compound  space group  method  largest principal effective mass of holes [m_e]  valence-band DOS effective mass [m_e]  energy separation to the next band at the valence band maximum [eV]  minimum splitting between the top two valence bands near the VBM [eV]
BeGa<sub>2</sub>S<sub>4</sub>  I-4  DFT (r2SCAN)  1.08  2.66  0.00  0.00